Computed values

ordered GeTe0.75S0.25 (space group R-3m, No. 166), temperature: 600, bands: hse06, carriers: electrons, doping: 19 by phonons at Γ and the response to a field (r2SCAN+rVV10) → static relative permittivity supplied to AMSET 31.9, effective polar phonon frequency in energy units 21 meV